DFT results

Cd2Zn3S3Se2 (space group R3m)
functional: DFT (PBEsol)
hole conductivity effective mass (directional harmonic mean): 0.290 mₑ
Voigt–Reuss–Hill shear modulus: 22.99 GPa
isotropic Young's modulus in the Voigt–Reuss–Hill (VRH) scheme: 61.71 GPa
elastic constant C11: 95.63 GPa
elastic constant C12: 51.28 GPa

Cs4CaPbSn2Br12 (space group I4/mmm)
functional: AM05
hole conductivity effective mass (directional harmonic mean): 0.174 mₑ

Sn2GeSi3N8 (space group Pm)
functional: DFT (PBE)
remark: doubtful
hole conductivity effective mass (directional harmonic mean): 1.926 mₑ

Rb2Au2ICl5 (space group P1)
functional: r2SCAN meta-GGA
hole conductivity effective mass (directional harmonic mean): 0.277 mₑ
energy of mixing ΔE_mix (reference states: RbAuI3 and RbAuCl3, both in space group C2/m): -0.742 meV atom⁻¹

Sc2InGaO6 (space group R3)
functional: DFT (PBE)
remark: doubtful
hole conductivity effective mass (directional harmonic mean): 1.536 mₑ

Ga3AlP3Sb (space group Pmm2)
functional: DFT-LDA
hole conductivity effective mass (directional harmonic mean): 0.173 mₑ

SnGeSeTe (space group Pm), sheet, 1 layer
functional: rev-vdW-DF2
hole conductivity effective mass (directional harmonic mean): 0.144 mₑ

MgHgI4 (space group P21/m), sheet, 2 layers
functional: MS2
remark: doubtful
hole conductivity effective mass (directional harmonic mean): 0.713 mₑ

SnPtSe4, sheet
functional: DFT (PBE)
hole conductivity effective mass (directional harmonic mean): 0.404 mₑ

TiGeSi2N4O2 (space group P1)
functional: r2SCAN+rVV10
remark: doubtful
hole conductivity effective mass (directional harmonic mean): 3.073 mₑ

MgZnBr3Cl (space group P-1)
functional: PBE+D3(BJ)
remark: doubtful
hole conductivity effective mass (directional harmonic mean): 1.242 mₑ

MgBe3O4 (space group P3m1)
functional: DFT-LDA
hole conductivity effective mass (directional harmonic mean): 1.676 mₑ